Calculated properties

[r2SCAN+rVV10 shifted to the HSE06 gap] SbHF₆ (space group #12): n(589 nm) nearly ⊥ bc = 1.42, refractive index along the b axis at 589 nm = 1.44, principal refractive index at 589 nm (axis inclined 6° to c) = 1.47
[DFT-HSE06] NpInRb₂Br₆ (space group #14): calculated energy gap = 3.33 eV
[r2SCAN+U] Fe₅Bi₄SrO₁₅ (space group #1): hole mass 8° off the a-axis = 2.1 m₀, effective mass of holes at 10° to the b-axis = 4.0 m₀, mh* (8° from c*) = 7.7 m₀
[DFT-r2SCAN] GaPtCuO₄ (space group #74): shortest Ga–O bond length = 1.99 angstrom, shortest Cu–O bond length = 2.04 angstrom, shortest Pt–O bond length = 2.05 angstrom
[r2SCAN+rVV10] Na3BiPu2Te6 (space group C2/m): magnetization M = 0.00 μ_B/atom
[r2SCAN + SOC] (H₃O)I·2H₂O (space group #9): hole-band spin splitting = 0.00 meV, energy separation of the spin-split conduction bands = 0.00 meV
[DFT-HSE06] CrPdLaO₆ (space group #163): calculated energy gap = 1.82 eV
[DFT-r2SCAN] Ga₃Cr₄Nb₂C₃ (space group #15): density of states at the Fermi energy = 0.62 per eV per atom
[DFT-r2SCAN] PtLaAs (space group #194): E_f = -1.47 eV per atom
[r2SCAN+rVV10] Mg₂BaAs₂ (space group #70): V/N = 27.1 Å³ per atom
[r2SCAN+U] Cs3WCl2F6 (space group C2/m): magnetic polarization J = 0.033 T
[DFT-r2SCAN] AuPd₆Fe₂ (space group #12): number of electrons in occupied 3d states per Fe atom = 6.4, centre of gravity of the occupied Fe 3d states with respect to the Fermi energy = -3.87 eV, number of electrons in occupied 4d states per Pd atom = 9.4, centre of gravity of the occupied Pd 4d states with respect to the Fermi energy = -2.80 eV, number of electrons in occupied 5d states per Au atom = 9.7, centre of gravity of the occupied Au 5d states with respect to the Fermi energy = -4.66 eV